amorphous multicomponent oxide with In, Ga and Zn cations in a mole ratio of 1:1:2, O atom (bonded to 1 Ga and 2 Zn; to 1 In, 1 Ga and 2 Zn without the defect; 2.49 Å from the defect) at an O vacancy (charge 0; the missing O was bonded to 1 In, 1 Ga and 2 Zn; nearest metals In at 1.5 Å, Zn at 2.2 Å, Zn at 2.3 Å, Ga at 2.7 Å and Zn at 3.5 Å) by HSE06 on r²SCAN geometries (remark: such values missed their lab check; a learned potential made the glass) → C_Q(¹⁷O) 4.97 MHz
amorphous InGaZnO4 (a-InGaZnO4), 13 O atoms (those within 4 Å of the defect) at an O vacancy holding one H (charge +1; as H on metal; the missing O was bonded to 2 In and 1 Zn; nearest metals In at 2.1 Å, In at 2.1 Å, Zn at 2.3 Å, Ga at 2.9 Å and Zn at 3.1 Å) by r2SCAN meta-GGA (remark: not checked against measurements; a learned potential made the glass; the structure isn't a minimum in HSE06; without the cell's charged background, about 0.2 eV higher per unit of positive charge) → mean initial-state chemical shift in O 1s binding energy with respect to the same sites in the defect-free host 0.18 eV